First-principles data

Q: What does PBE+rVV10L give for SiGe (001) in Pmma (H-capped slab of thickness 22.0 Å)?
A: The ionisation energy is 4.49 eV.

Q: What does PBE give for Ga2AlP3 (11-20) in P3m1 (5.8 Å thick)?
A: The ionisation energy is 5.53 eV.

Task: estimate the PBE0@PBE result for a sheet of MgSbSe3.
Answer: ionisation energy 6.93 eV

Task: estimate the PBEsol result for the (110) surface of LiAgF2 in I-42d (9.2 Å film).
Answer: ionisation energy 6.26 eV

Task: estimate the PBE+D3(BJ) result for a two-dimensional crystal of BiSbTe3 in C2/m (1-layer).
Answer: ionisation energy 5.09 eV

Q: What does PBE give for a neutral S(W) center in a sheet of WS2 (cell size N_atoms = 36)?
A: The ionisation energy is 5.27 eV.

Q: What does PBE+D3(BJ) give for a two-dimensional crystal of alpha-SnO (layer count 3)?
A: The ionisation energy is 4.31 eV.
In experiments on SnO (P4/nmm), the ionisation energy is 4.65 eV (film, p-type, measured in air, photoelectron spectroscopy in air).

Q: What does HSE06@PBE give for Mg2OsH6 (111) in Fm-3m (3.8 Å thick)?
A: The ionisation energy is 6.10 eV.

Q: What does PBEsol give for ferroelectric LiTaO3 (11-20) (10.3 Å thick)?
A: The ionisation energy is 6.84 eV.

Q: What does r²SCAN give for a (100) slab of SrCdGeTe4 (~13 Å thick, indexed on the ordered crystal's axes, outermost Te replaced by Se)?
A: The ionisation energy is 5.64 eV.

Q: What does PBEsol give for a two-dimensional crystal of Mg3Br4Cl2?
A: The ionisation energy is 7.54 eV.

Q: What does HSE06 give for Ge (001) in P4_32_12 (H-capped slab of thickness 9.0 Å)?
A: The ionisation energy is 5.44 eV.

Task: estimate the HSE06@PBE result for a sheet of WSeTe in P63mc (1 layer) (remark: doubtful).
Answer: ionisation energy 5.45 eV

Q: What does rSCAN give for zinc-blende HgSe (110) in F-43m (8.7 Å thick)?
A: The ionisation energy is 5.62 eV.
In experiments on HgSe (F-43m), the ionisation energy is 5.8 eV (photoelectric threshold).

Task: estimate the HSE06@PBE result for a two-dimensional crystal of InGa3Se4 in Cm (1-layer) (remark: doubtful).
Answer: ionisation energy 6.31 eV

Task: estimate the LDA result for a two-dimensional crystal of SnZnSe2 in R3m (1-layer) (remark: doubtful).
Answer: ionisation energy 6.32 eV